reaction MoCp(CO)2(NO)* → Mo(CO)2(NO)* + (Cp)* on Mo(110) precovered with 11.4 H per nm², periodic surface cell of 1.75 square nanometres / rev-vdW-DF2 (remark: DFT didn't follow the whole path) / molybdenum-carbon distance in the activated complex (bond being broken) 3.52 Å / ν‡ (magnitude of the imaginary frequency, fixed slab) 64 1/cm / q_Bader(ads) at the TS -2.95 e / change in forward activation energy on including zero-point energy -0.13 eV